We ran HSE06 hybrid DFT on Hf on Al's site next to Sc on Al's site in wurtzite AlN (space group P63mc) (charge 0, spin 1/2, about C1 symmetry, nucleus: Al with 4 N at 1.84 to 1.91 Å, 3.14 Å from the atom with the most spin) (remark: the isotropic part lacks core polarization) and found that its isotropic ²⁷Al hyperfine coupling a is 16.8 MHz and its axial ²⁷Al hyperfine coupling b (A∥ = a + 2b) is 0.80 MHz. When the vanadium interstitial in monoclinic zirconium oxide (space group P21/c, monoclinic) (in the energetically most favorable arrangement on its migration route) is calculated with r2SCAN meta-GGA (remark: a rival form or path lies close; the supercell may bias an open shell's anisotropy; not checked against measurements), the lowest principal value of the elastic dipole (positive if it expands the crystal) (charge +2, Fermi level at the valence band top) is -5.4 eV, the middle principal value of the elastic dipole (positive if it expands the crystal) (charge +2, Fermi level at the valence band top) is 10.2 eV and the highest principal value of the elastic dipole (positive if it expands the crystal) (charge +2, Fermi level at the valence band top) is 17.6 eV. We ran RPBE//r²SCAN+rVV10 on the reaction O-H* + TiCp(NMe2)3 → O-Ti(C5H5)(NMe2)2* + HNMe2 (first ligand exchange) on hydroxylated α-Al2O3 (0001) with a bridging OH density of 15.3 nm⁻² (slab area 1.37 nm² per cell) (remark: r2SCAN+rVV10 missed its lab check on barriers; a lower path may exist; includes a rearrangement after desorption) and found that its overall barrier (largest rise from any state to a later one, desorption included) is 2.69 eV. When gaseous RuO2 (name: ruthenium dioxide) is calculated with B2GP-PLYP-D3(BJ)//ωB97X-D3(BJ) (remark: not checked against measurements; this method's vertical and adiabatic electronic energies are in an impossible order, so at least one is poor), the adiabatic ionization energy is 10.09 eV. When the etch step CH3F(g) → CH3 (on 1 O) + F (on 3 La), with the surface's La-O formed (CH3F breaking its C-F bond) on bare hex-La2O3(0001) (supercell cross-section 1.20 nm²) is calculated with HSE06-D3(BJ)//r²SCAN+rVV10 (remark: not checked against measurements), the adsorption energy before reaction (negative if bound) is -0.40 eV and the reaction energy (from the separated reactants to the product) is -1.59 eV. We ran r²SCAN+rVV10 on H2O2 adsorbed on bare Pd(111) (coverage 0.95 per nm², intact) (remark: at best metastable, as a reacted form is lower in r2SCAN+rVV10) and found that its shortest bond from adsorbate O to surface Pd is 2.29 Å, its largest change in O-H bond length on adsorption is 0.019 Å and its largest change in O-O bond length on adsorption is 0.008 Å. When an In atom (bonded to 6 O; 2.82 Å from the defect) at interstitial H (charge -1; as a hydroxyl; nearest metals In at 2.8 Å, In at 2.8 Å, In at 3.0 Å, In at 3.0 Å and In at 3.2 Å) in amorphous In-Ga oxide (In:Ga = 2:1) is calculated with LAK on r²SCAN geometries (remark: such values missed their lab check, which had only other elements; a learned potential made the glass; metals trap two of the electrons, and in HSE06 such forms are almost never as stable as charge +1; includes a lasting rearrangement of the glass), the quadrupole coupling C_Q of ¹¹⁵In is 166 MHz. We ran HSE06-D3(BJ)//r²SCAN+rVV10 on the etch step (*O)3SiF + HF(g) → (*O)2SiF2 + *OH (HF breaking the Si-O back bond; biaxially strained by +4%) on low-cristobalite SiO2(101) carrying 4.9 single silanol (≡Si–OH) sites per nm² (supercell cross-section 1.76 nm²) and found that its computed gap of the thin slab with its surface states (before the step) is 7.48 eV, its highest occupied level of the slab (before the step, relative to vacuum) is -8.85 eV, its lowest unoccupied level of the slab (before the step, relative to vacuum) is -1.37 eV, its computed gap of the thin slab with its surface states (at the transition state) is 7.47 eV and its computed gap of the thin slab with its surface states (with the products adsorbed) is 7.43 eV.